DFT results

When mobile holes (h⁺) in InGa2As3 (Cc) is calculated with r2SCAN with spin–orbit coupling (remark: The undoped crystal's own electrons and holes change the coefficient by 10 μV/K or more up to 10¹⁸ per cm³ at 900 K, and the second set's often at heavier doping and lower temperature too. Those values hang on the gap, and on giving electrons and holes the same relaxation time. r2SCAN usually makes a gap too narrow. HSE06 gives these bands a gap of 0.91 eV), the highest power factor over relaxation time (with a coefficient of at least 100 microvolt per K, 300 K) is 6.0 ×10¹⁰ W/(m K² s) and the highest power factor over relaxation time (with a coefficient of at least 100 microvolt per K, 600 K) is 26 ×10¹⁰ W/(m K² s).
When conduction electrons in GaN is calculated with HSE06 with spin–orbit coupling, the highest power factor over relaxation time (300 K) is 1.8 ×10¹⁰ W/(m K² s), the highest power factor over relaxation time (600 K) is 5.1 ×10¹⁰ W/(m K² s) and the highest power factor over relaxation time (900 K) is 9.2 ×10¹⁰ W/(m K² s).